1. gaseous Zn(SH)⁻, singlet, anion of: (sulfanyl)zinc: ωB97X-D3(BJ) Zn–S distance 2.527 Å